Calculated properties

With r2SCAN meta-GGA, we obtain for Hf2WCr3 (R-3m) an electronic density of states at the Fermi level N(EF) of 0.43 per eV per atom.

Calculations on Na4SrCl6 (Cmcm) with r2SCAN meta-GGA yield a me*[100] of 0.42 m0, an electron mass parallel to the c-axis of 0.57 m0 and an electron effective mass me* along the b direction of 0.59 m0.

Calculations on MgGe2Te3 (Immm) with r2SCAN+rVV10 shifted to the HSE06 gap yield a n∞ of 5.59, a high-frequency relative permittivity of 31.2, a n at 589 nm of 5.05, a Δn (long-wavelength limit) of 1.579, a Δn(589 nm) of 3.918 and a threshold energy for direct absorption of 1 per micrometer of 0.99 eV.

Calculations on PtO2N2 (R-3m) with r2SCAN+rVV10 yield a dNN(N–N) of 1.09 Å and a shortest Pt–O bond length of 2.03 Å.